Simulation summary

With PBE0-D3(BJ)/SMD//B3LYP-D4 with no outer waters and a literature proton hydration energy, we obtain for the reaction [Zr(HPO<sub>4</sub>)(H<sub>2</sub>PO<sub>4</sub>)(OH)(H<sub>2</sub>O)<sub>4</sub>] ⇌ [Zr(HPO<sub>4</sub>)<sub>2</sub>(OH)(H<sub>2</sub>O)<sub>2</sub>]⁻ + 2 H<sub>2</sub>O + H⁺ in aqueous solution (ligand, in any protonation state: phosphate) (remark: the same calculation in ωB97M-V/SMD missed its lab check; the method's mean absolute error on like measurements is 4.1 log units) a negative base-10 logarithm of the acid dissociation constant at 25 °C of 1.1.
Calculations on the reaction [Au(C<sub>2</sub>H<sub>4</sub>NO<sub>2</sub>)(H<sub>2</sub>O)](aq) ⇌ [Au(C<sub>2</sub>H<sub>4</sub>NO<sub>2</sub>)(OH)]⁻(aq) + H⁺(aq) (ligand, in any protonation state: glycinate) with r2SCAN-D4/SMD//B3LYP-D4 with 12 explicit outer waters (remark: the same calculation in ωB97M-V/SMD missed its lab check; the method's mean absolute error on like measurements is 2.6 log units) yield a negative base-10 logarithm of the acid dissociation constant at 25 °C of 3.3.
Calculations on the dissociation of [Co(SO<sub>4</sub>)(H<sub>2</sub>O)<sub>5</sub>]⁺ into [Co(SO<sub>4</sub>)(OH)(H<sub>2</sub>O)<sub>4</sub>] and H⁺ in aqueous solution (ligand, in any protonation state: sulfate) with ωB97M-V/SMD//B3LYP-D4 with 12 explicit outer waters (remark: this method missed its lab check; the method's mean absolute error on like measurements is 1.6 log units) yield a negative base-10 logarithm of the acid dissociation constant at 25 °C of 5.4 and a standard Gibbs free energy of reaction at 25 °C of 30.8 kJ/mol.
Calculations on the reaction [As(C<sub>6</sub>H<sub>4</sub>O<sub>2</sub>)(OH)<sub>4</sub>]⁻(aq) ⇌ [AsO<sub>3</sub>(C<sub>6</sub>H<sub>5</sub>O<sub>2</sub>)]²⁻(aq) + H<sub>2</sub>O + H⁺(aq) (ligand, in any protonation state: catecholate) with ωB97M-V/SMD//B3LYP-D4 with 12 explicit outer waters (remark: this method missed its lab check; the method's mean absolute error on like measurements is 1.6 log units) yield a negative base-10 logarithm of the acid dissociation constant at 25 °C of 9.2 and a standard Gibbs free energy of reaction at 25 °C of 52.4 kJ/mol.
With PBE0-D3(BJ)/SMD//B3LYP-D4 with no outer waters and a literature proton hydration energy, we obtain for the reaction [Pt(C<sub>3</sub>H<sub>2</sub>O<sub>4</sub>)(H<sub>2</sub>O)<sub>2</sub>](aq) ⇌ [Pt(C<sub>3</sub>H<sub>2</sub>O<sub>4</sub>)(OH)(H<sub>2</sub>O)]⁻(aq) + H⁺(aq) (ligand, in any protonation state: malonate) (remark: the same calculation in ωB97M-V/SMD missed its lab check; the method's mean absolute error on like measurements is 4.1 log units; a structure keeps a stray imaginary mode) a negative base-10 logarithm of the acid dissociation constant at 25 °C of 5.5.
With ωB97M-V/SMD//B3LYP-D4 with 12 explicit outer waters plus a DLPNO-CCSD(T) correction found without them, we obtain for the aqueous equilibrium [Hf(C<sub>2</sub>H<sub>3</sub>O<sub>2</sub>)(OH)(H<sub>2</sub>O)<sub>4</sub>]²⁺ + H<sub>2</sub>O ⇌ [Hf(C<sub>2</sub>H<sub>3</sub>O<sub>2</sub>)(OH)<sub>2</sub>(H<sub>2</sub>O)<sub>4</sub>]⁺ + H⁺ (ligand, in any protonation state: acetate) (remark: the same calculation in ωB97M-V/SMD missed its lab check; the method's mean absolute error on like measurements is 1.9 log units) a negative base-10 logarithm of the acid dissociation constant at 25 °C of 4.8.
Calculations on the dissociation of [Y(NH<sub>2</sub>OH)(H<sub>2</sub>O)<sub>7</sub>]³⁺ in water into [Y(NH<sub>2</sub>O)(H<sub>2</sub>O)<sub>6</sub>]²⁺, H<sub>2</sub>O and H⁺ (ligand, in any protonation state: hydroxylamine) with ωB97M-V/SMD//B3LYP-D4 with 12 explicit outer waters plus a DLPNO-CCSD(T) correction found without them (remark: the same calculation in ωB97M-V/SMD missed its lab check; the method's mean absolute error on like measurements is 1.9 log units) yield a negative base-10 logarithm of the acid dissociation constant at 25 °C of 7.1.
Calculations on H⁺ release from aqueous [Hg(C<sub>2</sub>HO<sub>4</sub>)(H<sub>2</sub>O)<sub>5</sub>]⁺ yielding dissolved [Hg(C<sub>2</sub>O<sub>4</sub>)(H<sub>2</sub>O)<sub>3</sub>] plus 2 H<sub>2</sub>O (ligand, in any protonation state: oxalate) with ωB97M-V/SMD//B3LYP-D4 with no outer waters and a literature proton hydration energy (remark: this method missed its lab check; the method's mean absolute error on like measurements is 4.1 log units) yield a negative base-10 logarithm of the acid dissociation constant at 25 °C of -2.6 and a standard Gibbs free energy of reaction at 25 °C of -15.0 kJ/mol.
With PBE0-D3(BJ)/SMD//B3LYP-D4 with 12 explicit outer waters, we obtain for the conversion of aqueous [Bi(NO<sub>3</sub>)(H<sub>2</sub>O)<sub>7</sub>]²⁺ to [Bi(NO<sub>3</sub>)(OH)(H<sub>2</sub>O)<sub>5</sub>]⁺ and H⁺ accompanied by loss of one H<sub>2</sub>O (ligand, in any protonation state: nitrate) (remark: the same calculation in ωB97M-V/SMD missed its lab check; the method's mean absolute error on like measurements is 2.2 log units; a species often fell apart among outer waters; a species may have a lower form) a negative base-10 logarithm of the acid dissociation constant at 25 °C of 2.0.
Calculations on the conversion of aqueous [Cu(C<sub>3</sub>H<sub>4</sub>N<sub>2</sub>)<sub>2</sub>(H<sub>2</sub>O)<sub>4</sub>]²⁺ to [Cu(C<sub>3</sub>H<sub>4</sub>N<sub>2</sub>)<sub>2</sub>(OH)(H<sub>2</sub>O)<sub>2</sub>]⁺ and H⁺ accompanied by loss of one H<sub>2</sub>O (ligand, in any protonation state: imidazole) with ωB97M-V/C-PCM//B3LYP-D4 with no outer waters and a literature proton hydration energy (remark: the same calculation in ωB97M-V/SMD missed its lab check) yield a negative base-10 logarithm of the acid dissociation constant at 25 °C of 4.3.
With r2SCAN-D4/SMD//B3LYP-D4 with 12 explicit outer waters, we obtain for the dissociation of aqueous [Cd(C<sub>2</sub>H<sub>8</sub>N<sub>2</sub>)(H<sub>2</sub>O)<sub>4</sub>]²⁺ into [Cd(C<sub>2</sub>H<sub>8</sub>N<sub>2</sub>)(OH)(H<sub>2</sub>O)<sub>3</sub>]⁺ and H⁺ (ligand, in any protonation state: ethylenediamine) (remark: the same calculation in ωB97M-V/SMD missed its lab check; the method's mean absolute error on like measurements is 2.6 log units) a negative base-10 logarithm of the acid dissociation constant at 25 °C of 6.6.
With ωB97M-V/SMD//B3LYP-D4 with 12 explicit outer waters, we obtain for the dissociation of aqueous [TiCl(H<sub>2</sub>O)<sub>5</sub>]²⁺ into [TiCl(OH)(H<sub>2</sub>O)<sub>4</sub>]⁺ and H⁺ (remark: this method missed its lab check; the method's mean absolute error on like measurements is 1.6 log units) a negative base-10 logarithm of the acid dissociation constant at 25 °C of 0.2 and a standard Gibbs free energy of reaction at 25 °C of 0.9 kJ/mol.
With ωB97M-V/C-PCM//B3LYP-D4 with no outer waters and a literature proton hydration energy, we obtain for the dissociation of [Y(C<sub>6</sub>H<sub>6</sub>O<sub>7</sub>)(H<sub>2</sub>O)<sub>5</sub>]⁺ into [Y(C<sub>6</sub>H<sub>5</sub>O<sub>7</sub>)(H<sub>2</sub>O)<sub>5</sub>] and H⁺ in aqueous solution (ligand, in any protonation state: citrate) (remark: the same calculation in ωB97M-V/SMD missed its lab check) a negative base-10 logarithm of the acid dissociation constant at 25 °C of 1.2.
Calculations on the reaction [Cr(C<sub>2</sub>H<sub>5</sub>O<sub>7</sub>P<sub>2</sub>)(H<sub>2</sub>O)<sub>4</sub>](aq) ⇌ [Cr(C<sub>2</sub>H<sub>5</sub>O<sub>7</sub>P<sub>2</sub>)(OH)(H<sub>2</sub>O)<sub>3</sub>]⁻(aq) + H⁺(aq) (ligand, in any protonation state: 1-hydroxyethane-1,1-diphosphonate) with ωB97M-V/C-PCM//B3LYP-D4 with no outer waters and a literature proton hydration energy (remark: the same calculation in ωB97M-V/SMD missed its lab check) yield a negative base-10 logarithm of the acid dissociation constant at 25 °C of 3.0.
Calculations on the dissociation of aqueous [Ce(C<sub>2</sub>O<sub>4</sub>)(H<sub>2</sub>O)<sub>6</sub>]²⁺ into [Ce(C<sub>2</sub>O<sub>4</sub>)(OH)(H<sub>2</sub>O)<sub>5</sub>]⁺ and H⁺ (ligand, in any protonation state: oxalate) with ωB97M-V/SMD//B3LYP-D4 with no outer waters and a literature proton hydration energy (remark: this method missed its lab check; the method's mean absolute error on like measurements is 4.1 log units) yield a negative base-10 logarithm of the acid dissociation constant at 25 °C of -4.0 and a standard Gibbs free energy of reaction at 25 °C of -23.0 kJ/mol.
With ωB97M-V/SMD//B3LYP-D4 with 12 explicit outer waters, we obtain for the aqueous equilibrium [TiF(H2O)5]²⁺ ⇌ [TiF(OH)(H2O)4]⁺ + H⁺ (remark: this method missed its lab check; the method's mean absolute error on like measurements is 1.6 log units) a negative base-10 logarithm of the acid dissociation constant at 25 °C of 3.6 and a standard Gibbs free energy of reaction at 25 °C of 20.8 kJ/mol.
With LC-ωPBE-D3(BJ)/SMD//B3LYP-D4 with no outer waters and a literature proton hydration energy, we obtain for the loss of H⁺ and H<sub>2</sub>O from [Sn(C<sub>2</sub>HO<sub>4</sub>)(H<sub>2</sub>O)<sub>3</sub>]⁺ to give [Sn(C<sub>2</sub>O<sub>4</sub>)(H<sub>2</sub>O)<sub>2</sub>] in water (ligand, in any protonation state: oxalate) (remark: the same calculation in ωB97M-V/SMD missed its lab check; the method's mean absolute error on like measurements is 4.1 log units) a negative base-10 logarithm of the acid dissociation constant at 25 °C of -5.6.
Calculations on the aqueous equilibrium [Ce(SO<sub>4</sub>)(H<sub>2</sub>O)<sub>7</sub>]²⁺ + H<sub>2</sub>O ⇌ [Ce(SO<sub>4</sub>)(OH)(H<sub>2</sub>O)<sub>7</sub>]⁺ + H⁺ (ligand, in any protonation state: sulfate) with ωB97M-V/C-PCM//B3LYP-D4 with no outer waters and a literature proton hydration energy (remark: the same calculation in ωB97M-V/SMD missed its lab check) yield a negative base-10 logarithm of the acid dissociation constant at 25 °C of -11.4.
With ωB97M-V/C-PCM//B3LYP-D4 with no outer waters and a literature proton hydration energy, we obtain for the dissociation of aqueous [Hf(C<sub>6</sub>H<sub>6</sub>O<sub>7</sub>)(H<sub>2</sub>O)<sub>5</sub>]²⁺ into [Hf(C<sub>6</sub>H<sub>5</sub>O<sub>7</sub>)(H<sub>2</sub>O)<sub>5</sub>]⁺ and H⁺ (ligand, in any protonation state: citrate) (remark: the same calculation in ωB97M-V/SMD missed its lab check) a negative base-10 logarithm of the acid dissociation constant at 25 °C of -6.6.
Calculations on the loss of H⁺ and H<sub>2</sub>O from [Cd(C<sub>6</sub>H<sub>5</sub>O<sub>2</sub>)(H<sub>2</sub>O)<sub>4</sub>]⁺ to give [Cd(C<sub>6</sub>H<sub>4</sub>O<sub>2</sub>)(H<sub>2</sub>O)<sub>3</sub>] in water (ligand, in any protonation state: catecholate) with LC-ωPBE-D3(BJ)/SMD//B3LYP-D4 with no outer waters and a literature proton hydration energy (remark: the same calculation in ωB97M-V/SMD missed its lab check; the method's mean absolute error on like measurements is 4.1 log units) yield a negative base-10 logarithm of the acid dissociation constant at 25 °C of 9.9.
With r2SCAN-D4/SMD//B3LYP-D4 with 12 explicit outer waters, we obtain for the aqueous equilibrium [Sn(NH2OH)(H2O)4]²⁺ ⇌ [Sn(NH2OH)(OH)(H2O)2]⁺ + H2O + H⁺ (ligand, in any protonation state: hydroxylamine) (remark: the same calculation in ωB97M-V/SMD missed its lab check; the method's mean absolute error on like measurements is 2.6 log units) a negative base-10 logarithm of the acid dissociation constant at 25 °C of -0.4.
With ωB97M-V/SMD//B3LYP-D4 with no outer waters and a literature proton hydration energy, we obtain for the aqueous equilibrium [TiO(C2H3O2)2(H2O)2] ⇌ [Ti(C2H3O2)2(OH)3]⁻ + H⁺ (ligand, in any protonation state: acetate) (remark: this method missed its lab check; the method's mean absolute error on like measurements is 4.1 log units) a negative base-10 logarithm of the acid dissociation constant at 25 °C of 3.4 and a standard Gibbs free energy of reaction at 25 °C of 19.2 kJ/mol.
With r2SCAN-D4/SMD//B3LYP-D4 with no outer waters and a literature proton hydration energy, we obtain for the aqueous equilibrium [Cu(C10H12N2O8)]²⁻ + H2O ⇌ [Cu(C10H12N2O8)(OH)]³⁻ + H⁺ (ligand, in any protonation state: ethylenediaminetetraacetate) (remark: the same calculation in ωB97M-V/SMD missed its lab check; the method's mean absolute error on like measurements is 4.0 log units) a negative base-10 logarithm of the acid dissociation constant at 25 °C of 18.9.
With LC-ωPBE-D3(BJ)/SMD//B3LYP-D4 with no outer waters and a literature proton hydration energy, we obtain for the aqueous equilibrium [Co(H3SiO4)(H2O)5]²⁺ ⇌ [Co(H3SiO4)(OH)(H2O)4]⁺ + H⁺ (ligand, in any protonation state: silicate) (remark: the same calculation in ωB97M-V/SMD missed its lab check; the method's mean absolute error on like measurements is 4.1 log units) a negative base-10 logarithm of the acid dissociation constant at 25 °C of -0.2.
Calculations on the dissociation of [Cd(HSO<sub>4</sub>)(H<sub>2</sub>O)<sub>5</sub>]⁺ into [Cd(SO<sub>4</sub>)(H<sub>2</sub>O)<sub>5</sub>] and H⁺ in aqueous solution (ligand, in any protonation state: sulfate) with r2SCAN-D4/SMD//B3LYP-D4 with no outer waters and a literature proton hydration energy (remark: the same calculation in ωB97M-V/SMD missed its lab check; the method's mean absolute error on like measurements is 4.0 log units) yield a negative base-10 logarithm of the acid dissociation constant at 25 °C of -1.5.
Calculations on the dissociation of [Pd(C<sub>5</sub>H<sub>7</sub>O<sub>2</sub>)(H<sub>2</sub>O)<sub>2</sub>]⁺ into [Pd(C<sub>5</sub>H<sub>7</sub>O<sub>2</sub>)(OH)(H<sub>2</sub>O)] and H⁺ in aqueous solution (ligand, in any protonation state: acetylacetonate) with r2SCAN-D4/SMD//B3LYP-D4 with 12 explicit outer waters (remark: the same calculation in ωB97M-V/SMD missed its lab check; the method's mean absolute error on like measurements is 2.6 log units) yield a negative base-10 logarithm of the acid dissociation constant at 25 °C of 6.0.
Calculations on the solution-phase ionization [TeO(C<sub>2</sub>O<sub>4</sub>)(OH)<sub>3</sub>]⁻ + H<sub>2</sub>O ⇄ [TeO(C<sub>2</sub>O<sub>4</sub>)(OH)<sub>4</sub>]²⁻ + H⁺ (solvent: water) (ligand, in any protonation state: oxalate) with PBE0-D3(BJ)/SMD//B3LYP-D4 with 12 explicit outer waters (remark: the same calculation in ωB97M-V/SMD missed its lab check; the method's mean absolute error on like measurements is 2.2 log units) yield a negative base-10 logarithm of the acid dissociation constant at 25 °C of 5.6.
Calculations on the reaction [Ta(H<sub>3</sub>SiO<sub>4</sub>)<sub>2</sub>(OH)<sub>3</sub>(H<sub>2</sub>O)](aq) ⇌ [Ta(H<sub>3</sub>SiO<sub>4</sub>)<sub>2</sub>(OH)<sub>4</sub>]⁻(aq) + H⁺(aq) (ligand, in any protonation state: silicate) with r2SCAN-D4/SMD//B3LYP-D4 with no outer waters and a literature proton hydration energy (remark: the same calculation in ωB97M-V/SMD missed its lab check; the method's mean absolute error on like measurements is 4.0 log units) yield a negative base-10 logarithm of the acid dissociation constant at 25 °C of 2.9.
With ωB97M-V/C-PCM//B3LYP-D4 with no outer waters and a literature proton hydration energy, we obtain for the deprotonation of aqueous [Ga(C<sub>3</sub>H<sub>4</sub>N<sub>2</sub>)<sub>2</sub>(H<sub>2</sub>O)<sub>4</sub>]³⁺ to give [Ga(C<sub>3</sub>H<sub>4</sub>N<sub>2</sub>)<sub>2</sub>(OH)(H<sub>2</sub>O)<sub>3</sub>]²⁺ and H⁺ (ligand, in any protonation state: imidazole) (remark: the same calculation in ωB97M-V/SMD missed its lab check) a negative base-10 logarithm of the acid dissociation constant at 25 °C of -8.5.
Calculations on the dissociation of aqueous [Cr(C<sub>2</sub>H<sub>3</sub>O<sub>2</sub>)(H<sub>2</sub>O)<sub>5</sub>]²⁺ into [Cr(C<sub>2</sub>H<sub>3</sub>O<sub>2</sub>)(OH)(H<sub>2</sub>O)<sub>4</sub>]⁺ and H⁺ (ligand, in any protonation state: acetate) with PBE0-D3(BJ)/SMD//B3LYP-D4 with 12 explicit outer waters (remark: the same calculation in ωB97M-V/SMD missed its lab check; the method's mean absolute error on like measurements is 2.2 log units) yield a negative base-10 logarithm of the acid dissociation constant at 25 °C of 2.2.
Calculations on the dissociation of [Cd(C<sub>2</sub>H<sub>7</sub>O<sub>7</sub>P<sub>2</sub>)(H<sub>2</sub>O)<sub>4</sub>]⁺ into [Cd(C<sub>2</sub>H<sub>6</sub>O<sub>7</sub>P<sub>2</sub>)(H<sub>2</sub>O)<sub>4</sub>] and H⁺ in aqueous solution (ligand, in any protonation state: 1-hydroxyethane-1,1-diphosphonate) with PBE0-D3(BJ)/SMD//B3LYP-D4 with no outer waters and a literature proton hydration energy (remark: the same calculation in ωB97M-V/SMD missed its lab check; the method's mean absolute error on like measurements is 4.1 log units) yield a negative base-10 logarithm of the acid dissociation constant at 25 °C of -1.7.
Calculations on H⁺ release from aqueous [Pb(C<sub>5</sub>H<sub>7</sub>O<sub>2</sub>)(H<sub>2</sub>O)<sub>3</sub>]⁺ yielding dissolved [Pb(C<sub>5</sub>H<sub>7</sub>O<sub>2</sub>)(OH)] plus 2 H<sub>2</sub>O (ligand, in any protonation state: acetylacetonate) with PBE0-D3(BJ)/SMD//B3LYP-D4 with no outer waters and a literature proton hydration energy (remark: the same calculation in ωB97M-V/SMD missed its lab check; the method's mean absolute error on like measurements is 4.1 log units) yield a negative base-10 logarithm of the acid dissociation constant at 25 °C of 8.2.